Within PBE0@PBE, the (100) facet of orthorhombic GeSi$_{5}$ (space group Imm2, #44) (H-capped slab of thickness 3.9 Å) is found to have a calculated band gap of 3.57 eV.
The (0001) facet of rhombohedral ferric sulfide (Fe$_{2}$S$_{3}$) (space group R$\bar{3}$c, #167) (thickness t = 6.9 Å) was studied in GGA-PBEsol (remark: doubtful), where its mean density of states in a window of roughly ±0.2 eV centred on E$_{F}$ equals 1.247 states/eV per atom.
Within r²SCAN, a neutral Be vacancy in trigonal Mg$_{2}$BeS$_{2}$Se (space group P3m1, #156) (24-atom supercell) is found to have a net magnetic moment of the simulation cell (spin only) of 2 Bohr magnetons and a maximum atom-resolved spin moment of 0.393 Bohr magnetons.
Within DFT-LDA, Pb substituting for Zr in rhombohedral Mo$_{2}$ZrHf$_{3}$N$_{6}$ (space group R3, #146) (site fraction 1/4) is found to have a mean density of states in a window of roughly ±0.4 eV centred on E$_{F}$ of 0.400 states/eV per atom.